Computed values

compound; symmetry; case; functional; remark; result
Os2Al3 intermetallic; I4/mmm; -; PBEsol on rescaled r²SCAN geometries; not checked against measurements; area-normalized bulk ballistic conductance G_bal/A along [1-10] at room temperature 0.579 ×10¹⁵ S/m²
a-In-Zn-O (cation ratio In:Zn = 5:1); -; In atom (bonded to 6 O at 2.03 to 2.55 Å), pristine structure from quench run 3; LAK on r²SCAN geometries; "such values missed their lab check, which had only other elements; a learned potential made the glass"; ¹¹⁵In C_Q -238 MHz
amorphous Ga2O3; -; "O atom (bonded to 3 Ga; 3.11 Å from the defect) at an O vacancy (charge +2; the missing O was bonded to 4 Ga; nearest metals Ga at 2.0 Å, Ga at 2.1 Å, Ga at 2.5 Å, Ga at 2.7 Å and Ga at 3.1 Å)"; DFT-r2SCAN; "not checked against measurements; a learned potential made the glass; without the cell's charged background, about 0.2 eV higher per unit of positive charge; with the core hole its sign may differ"; "initial-state O 1s binding energy relative to the average for oxygen in the defect-free film -0.15 eV; O 1s binding energy shift in the initial-state approximation, relative to the same atom without the defect 0.19 eV"
trimolybdenum silicide; Pm-3n; interstitial C (C_{i}) diffusion, P_CH4 = P_H2 = 1 bar, hypothetical dilute solution with compound formation suppressed; r²SCAN+rVV10 + harmonic transition-state theory on rescaled r²SCAN geometries and vibrations; not checked against measurements; "log10 permeability in atoms/(m·s) at 100 °C -37.2; log10 permeability in atoms/(m·s) at 400 °C -8.1; log10 permeability in atoms/(m·s) at 800 °C 5.6"
reaction Rh(EtCp)(cod)* → Rh(EtCp)* + cod* on Rh(211); -; cod: 1,5-cyclooctadiene; RPBE//rev-vdW-DF2; "the barrier may be far too high, as the path may not begin at the reactant's lowest pose; DFT didn't follow the whole path"; apparent activation energy relative to the gas-phase reactant 0.70 eV
Ta(110) at a terrace loading of 3.3 F/nm²; -; etch step *TaOF + *F → TaOF2(g) (the Ta is an adatom, and takes F from the terrace), surface area of 1.23 nm² per cell; r²SCAN+rVV10; the open-shell product is less sure; ZPE correction to the reaction energy with products fully separated -0.03 eV
Ru(0001) with 1 ML of H in fcc sites; -; "Si atom (in C8H23N2Si; bonded to 2 H and 2 N, and to 2 Ru of the surface) of reacted SiH2(NEt2)2 (turned into C8H23N2Si (with H from the slab, on Ru)), adsorption density 0.63 nm⁻²"; PBEsol ΔSCF on r²SCAN+rVV10 geometries; "not checked against measurements; other products may be lower"; core-level Si 2p3/2 binding-energy shift (relative to Si bonded to 2 H and 2 N in gaseous SiH2(NEt2)2, after adding the adsorbate-free surface's work function) 0.02 eV
homogeneous gas reaction in which W(CH3)3F3 and Al(CH3)3 swap ligands to yield W(CH3)4F2 and Al(CH3)2F; -; -; ωB97X-D3(BJ); -; "entropy of the singlet transition state for step 1 of 2 relative to the separated reactants at 298 K and 1 bar -205.8 J/(mol K); ZPE contribution to ΔH‡ referenced to infinitely separated reactants (singlet channel, step 1 of 2) 8.8 kJ mol⁻¹"
alpha-quartz silica; P3_221; Al–Zr defect pair (Al_{Si}–Zr_{Si}), charge 0, spin 1/2, about C1 symmetry, nucleus: Zr with 4 O at 1.90 to 2.03 Å, part of the defect, 2.03 Å from the atom with the most spin; DFT-HSE06; "HSE06, which gave the structure, may spread the hole too far; the isotropic part is numerically unsure by about 3 MHz; the isotropic part lacks core polarization"; a_iso(⁹¹Zr) 12.0 MHz
ZB gallium arsenide; -; As–Mg defect pair (As_{Ga}–Mg_{Ga}), charge +1, atom: Mg with 4 As at 2.52 to 2.59 Å, part of the defect; PBEsol ΔSCF on r²SCAN geometries; "such values missed their lab check, which had only other elements; one k-point can split like atoms by about 0.3 eV; the frozen core may make Mg's shifts 10 to 20% too large"; Mg 2p binding energy minus that of magnesium substituting for gallium in charge state -1 0.51 eV
transformation of HBr plus Cd(OH)(SH)(H2O)2 into H2S plus CdBr(OH)(H2O)2 under aqueous conditions; -; in pure water, 1 M undissociated molecules, continuum solvation only; DLPNO-CCSD(T)/CBS//B3LYP-D4 plus ωB97M-V/SMD solvation; checked against only a few measurements; reaction free energy at 25 °C -65.5 kJ mol⁻¹
SiH2I2(ads) → SiH2I(ads) + I(ads) on CoSi2(111) (Si termination, Cl precoverage 9.0 nm⁻²); -; in-plane cell area 1.12 nm²; harmonic transition-state theory on r²SCAN+rVV10//rev-vdW-DF2; "the same calculation in rev-vdW-DF2 missed its lab check on clean surfaces' barriers; the surface itself rearranges; the layer rearranges into a higher form than its reference, and a lower one may exist; may include a further rebuilding of the surface; only an estimate, as no saddle converged"; log10 of the reverse reaction rate per site in s⁻¹ at unit coverages and 300 °C 6.9
a-Ga-Zn-O (cation ratio Ga:Zn = 5:1); -; O atom (bonded to 3 Ga at 1.82 to 1.99 Å), pristine structure from quench run 8; LAK on r²SCAN geometries; "such values missed their lab check; a learned potential made the glass"; ¹⁷O quadrupolar coupling constant C_Q 5.58 MHz
P21/c monoclinic phase of Hf0.5Zr0.5O2 with Sr dopants on 6.25% of cation sites and W co-dopants on 6.25%; -; zero stress, one Hf14Zr14Sr2W2O64 special quasirandom structure (SQS); DFT-r2SCAN; not checked against measurements; "shortest pseudocubic lattice parameter 5.164 angstrom; length of the middle pseudocubic axis 5.219 angstrom; pseudocubic long-axis length 5.342 angstrom"
bare anatase TiO2(101); -; "C atom (bonded to 3 H and Si; one of 3 alike) of intact adsorbed SiMe3Cl, coverage 0.86 per nm²"; r²SCAN ΔSCF on r²SCAN+rVV10 geometries; "its lab check passed, but had no case like this; at best metastable, as a reacted form is lower"; BE(C 1s) relative to E_vac of the surface prior to adsorption (single-line experimental calibration) 290.08 eV
copper dialuminide; I4/mcm; vacancy-mediated Sb diffusion, substituting for Al, as a complex with a vacant Al site; DFT-r2SCAN; "this method missed its lab check; an upper bound"; Q at fixed vacancy concentration 0.46 eV
Ti2CN; I4_1/amd; Sb substitutional on Ti (Sb_{Ti}), alloy with an ordered atomic arrangement; DFT-r2SCAN; -; "Bader charge on Sb 2.16 e; Sb site moment, m(Sb) 0 μB; relaxation volume 6.8 Å3; minimum Sb-C distance 2.15 angstrom; minimum Sb-N distance 2.16 angstrom"
sphalerite-type AlN with Zn and Sn occupying 8.33% and 8.33% of the cation sublattice, respectively; -; zero stress, one Al40Zn4Sn4N48 special quasirandom structure (SQS); DFT-r2SCAN; the same calculation in HSE06 missed its lab check; calculated bandgap energy (counting any defect levels) 2.3 eV
a-Ga-Zn-O (cation ratio Ga:Zn = 1:1); -; "Ga atom (bonded to 4 O; 3.50 Å from the defect) at an O vacancy (charge 0; the missing O was bonded to 1 Ga and 2 Zn; nearest metals Ga at 1.4 Å, Zn at 1.5 Å, Zn at 1.8 Å, Ga at 3.3 Å and Ga at 3.4 Å)"; LAK on r²SCAN geometries; "such values missed their lab check; a learned potential made the glass"; NQCC C_Q for Ga-71 26.3 MHz
W(110)/m-HfO2(010)/W(110) MIM stack; -; "N on O's site (1.5 Å outside the electrode's outer plane; nearest its centre are N at 0.0 Å, W at 2.1 Å and Hf at 2.1 Å) in a stack"; PBEsol on r²SCAN geometries; "atoms' shifts narrowly missed their lab check; one small model of the interface; atoms move off their sites"; "initial-state O 1s binding energy shift due to the defect, for a single atom 3.5 Å from the defect centre 0.01 eV; initial-state O 1s binding energy shift due to the defect, for a single atom 3.6 Å from the defect centre -0.08 eV; initial-state O 1s binding energy shift due to the defect, for a single atom 3.7 Å from the defect centre -0.09 eV; initial-state W 4f binding energy shift due to the defect, for a single atom 3.7 Å from the defect centre 0.02 eV; initial-state contribution to the defect-induced W 4f binding-energy shift ΔE_B of an individual atom 3.8 Å from the defect center (algebraically lower of 2 distinct shifts at that distance) -0.46 eV; defect-induced chemical shift of the tungsten 4f binding energy (initial state, one atom, higher-valued of 2 environments at 3.8 Å from the defect centre) -0.05 eV"
monoclinic arsenic triselenide; -; I substitutional on Se (I_{Se}), 4e Wyckoff site, 2 As neighbours, mean distance 2.43 Å; r²SCAN+rVV10 with HSE06 band edges; "such peaks were too low in GaN; this method missed its lab check on levels"; photoluminescence peak energy for radiative recombination of a valence-band hole with the defect in charge state 0 0.71 eV
ordered Hf0.5Zr0.5O2; Pc; Ta–O defect pair (Ta_{Hf}–O_{i}), ordered alloy, lowest-energy configuration for each charge state; DD-r²SCAN; "the supercell may bias an open shell's anisotropy; not checked against measurements"; "sensitivity of the defect formation energy to biaxial tensile strain in the (001) plane, charge state -2, electron chemical potential at the VBM 31 meV/%; first derivative of the defect formation energy with respect to tensile strain, [100] uniaxial stress, q = -2, Fermi level pinned at the top of the valence band 30 meV/%"
monoclinic HfO2(010) between Mo(110) electrodes; -; "Mo atom (bonded to 1 N at 2.08 Å and 9 Mo at 2.60 to 3.19 Å; bonded to the added N; in the electrode's outer plane) at N on O's site (1.4 Å outside the electrode's outer plane) in a stack"; r²SCAN ΔSCF; "atoms' shifts narrowly missed their lab check; one small model of the interface"; Mo 3d BE shift vs. the same atom without the defect -0.09 eV
the reaction IrCl(CO)3* → IrCl(CO)2* + CO* on Si-terminated IrSi(011) (axes b < a < c) precovered with 7.6 CH3 per nm²; -; 1.57 nm² cell; r²SCAN+rVV10//rev-vdW-DF2; "the same calculation in rev-vdW-DF2 missed its lab check on clean surfaces' barriers; the layer rearranges into a higher form than its reference, and a lower one may exist; it binds differently on the clean surface"; coverage-induced shift of the transition-state energy from its clean-surface value, both relative to the gas phase 3.32 eV